Computed values

Calculations on the reaction C2H2* + O* → CHC* + OH* on Ni(111) with RPBE//rev-vdW-DF2 (remark: not checked against measurements) yield a reaction energy with each species adsorbed separately of 0.57 eV.
With scalar-relativistic MP2, we obtain for a two-atom system of uncharged Kr and Nb in free space (state: lowest found, energy reference: free atoms) (remark: not checked against measurements) an interaction energy ΔE_int at 0.4 Å of 4323.7 eV, an interaction energy ΔE_int at 0.45 Å of 3158.6 eV, an interaction energy ΔE_int at 0.5 Å of 2272.3 eV, an interaction energy ΔE_int at 0.6 Å of 1223.0 eV, an interaction energy ΔE_int at 0.7 Å of 721.5 eV and an interaction energy ΔE_int at 0.8 Å of 454.9 eV.
Calculations on O_i defect in amorphous In-Ga oxide, cation ratio In:Ga = 2:1 (charge -2, as an oxide ion, with O bonded to Ga at 1.82 Å, In at 2.09 Å, In at 2.12 Å) with r²SCAN (remark: a learned potential made the glass) yield a highest harmonic wavenumber of the defect with the host atoms frozen of 689 cm⁻¹ and a Bader charge q_Bader of that O of -1.30 e.
Calculations on the gas-phase reaction SiH3OCH(CH3)2 → SiHOCH(CH3)2 + H2 with r2SCAN-D4//PBE0-D3(BJ) (remark: not checked against measurements) yield a reaction enthalpy at 298 K of 189.3 kJ/mol.